amorphous Ga-Zn oxide (Ga:Zn = 1:5), Zn atom (bonded to 4 O; 3.30 Å from the defect) at interstitial H (charge +1; as a hydroxyl; nearest metals Ga at 2.5 Å, Zn at 2.6 Å, Zn at 2.9 Å, Zn at 2.9 Å and Zn at 3.0 Å) by r2SCAN (remark: not checked against measurements; a learned potential made the glass; without the cell's charged background, about 0.2 eV higher per unit of positive charge; with the core hole its sign may differ) => initial-state chemical shift of the Zn 1s binding energy from its mean in the defect-free film -0.17 eV, initial-state Zn 1s core-level binding energy shift relative to the same atom in the defect-free structure 0.08 eV